First-principles data

* CuLaY2 (P4mm, no. 99): PBEsol+SOC near-Fermi-level density of states (DOS, window half-width ≈ 0.2 eV) 1.497 states/eV per atom
* V2CSn (R-3m): SG4 near-Fermi-level density of states (DOS, window half-width ≈ 0.2 eV) 1.029 states/eV per atom, average band velocity magnitude at EF 3.015 10⁵ m/s
* ordered ScSe0.5Te0.5 (P6_3/mmc, no. 194): DFT-LDA near-Fermi-level density of states (DOS, window half-width ≈ 0.2 eV) 0.592 states/eV per atom
* Ag5Sn (P-62m): DFT (PBEsol) near-Fermi-level density of states (DOS, window half-width ≈ 0.2 eV) 0.308 states/eV per atom
* CaAuZn2Pb (I4mm): rMS-RPBEl near-Fermi-level density of states (DOS, window half-width ≈ 0.2 eV) 0.434 states/eV per atom
* In2Au3Mg (P-3m1, no. 164), in the unit cell of MgRh3In2: r2SCAN meta-GGA near-Fermi-level density of states (DOS, window half-width ≈ 0.2 eV) 0.261 states/eV per atom, unscreened plasma energy averaged over polarisation directions 8.392 eV, ħω_p,ab 8.412 eV, Drude ħω_p (c-axis component) 8.351 eV, ρ0λ averaged over transport directions 9.569 10⁻¹⁶ Ω m², ab-plane ρ × λ 9.518 10⁻¹⁶ Ω m²
* La2Fe2Al2C (C2/m), +1.6% biaxial strain in the (001) plane: HSE06 hybrid DFT near-Fermi-level density of states (DOS, window half-width ≈ 0.2 eV) 0.353 states/eV per atom, E(ε) − E(0) 4.835 meV atom⁻¹, average in-plane stress (tensile positive) 2.419 GPa
* TaZrTiSe6 (P3m1, no. 156), (0001) biaxial strain, ε = +1.5%: r2SCAN-L near-Fermi-level density of states (DOS, window half-width ≈ 0.2 eV) 0.407 states/eV per atom
* Pb2Hf2CGe3 (Pmm2, no. 25): MS2 near-Fermi-level density of states (DOS, window half-width ≈ 0.2 eV) 0.587 states/eV per atom
* Au2Al (P63/mmc): DFT (PBEsol) near-Fermi-level density of states (DOS, window half-width ≈ 0.2 eV) 0.293 states/eV per atom
* Au4Pd2La (I4/mmm, no. 139), in the unit cell of SrPd2Au4: WC near-Fermi-level density of states (DOS, window half-width ≈ 0.2 eV) 0.402 states/eV per atom
* ZnY2Si (Amm2, no. 38): rev-vdW-DF2 near-Fermi-level density of states (DOS, window half-width ≈ 0.2 eV) 0.971 states/eV per atom, average band velocity magnitude at EF 2.283 10⁵ m/s